Computed values

formula & space group & system & functional & binding energy of the lowest direct exciton [eV] & energy of the lowest bright exciton [eV] & refractive index at 589 nm with excitons \\
\hline
ZnSnCl6 & R-3 & - & HSE06+BSE & 0.520 & 2.642 & 2.246 \\
CBr3F & Pnma & at 6 GPa & HSE06+BSE & 1.210 & 3.958 & 2.099 \\